DFT results

Task: estimate the HSE06-D3(BJ)//r2SCAN+rVV10 result for butylsilane adsorbed on a-Al2O3 slab with 7.2 surface OH per nm² (1.11 nm² supercell) (remark: not checked against measurements; includes a surface proton's move; one patch of a glass that a learned potential made; the slab has a lower form).
Answer: adsorption energy for molecular (undissociated) adsorption, negative if favorable -0.90 eV

Q: What does PBE0-D3(BJ) give for the gas-phase reaction WH2Cp2 → WH2Cp + Cp (remark: not checked against measurements; a ground state's spin is unsure)?
A: The enthalpy change for the reaction at 298 K is 524.1 kJ/mol and the ΔS_reaction (T = 298 K, P = 1 bar) is 245 J/(mol K).

In the lab, Zr5SiSb3 (P63/mcm) shows a = 8.569, c = 5.793 Å (Mn5Si3 type, Si-filled).
Task: estimate the r²SCAN result for Zr5SiSb3 (P63/mcm).
Answer: a-axis length 8.643 Å and cell length c 5.836 Å

Q: What does ωB97M-V/C-PCM//B3LYP-D4 give for hydrolytic cleavage of the silicon–carbon bond in Si(OH)3-C(SiH3)3 (a molecular model for SiC or SiCO) by H3O⁺ in aqueous acid (3 added explicit waters, c(etchant) = 1 mol/L, along the associative path) (remark: this method missed its lab check; probably too high, as the hydronium must stay beside the bond)?
A: The Gibbs free energy of the reactant complex relative to the separated reactants at 25 °C is 29.2 kJ/mol, the ΔG_TS1 relative to the sum of the isolated reactants (Si–O bond making, T = 25 °C) is 99.9 kJ/mol, the ΔG(TS2) vs. separated reactants (Si–C scission, 3 H transfers, 25 °C) is 197.2 kJ/mol and the Gibbs free energy change from the separated reactants to the product complex at 25 °C is -20.9 kJ/mol.